EuBeP (space group P-6m2) by r2SCAN -> largest atomic moment 6.91 μB, magnetisation 1.64 T, size of the spin polarisation at Fermi level 12 %, lead of parallel spins over the best other order 17 meV per magnetic atom
Fe3O4 (space group C2/c) by r²SCAN+U -> largest atomic moment 3.90 μB, magnetisation 0.93 T, lead of parallel spins over the best other order -99 meV per magnetic atom; vs experiment: Fe3O4 (Fd-3m): ordered moment 3.6 μB (single crystal, for Fe, 298 K, B (octahedral) site, possibly 1.2% Ti, room temperature uncertain); Fe3O4 (magnetite, Fd-3m): saturation magnetisation 0.603 T (298 K)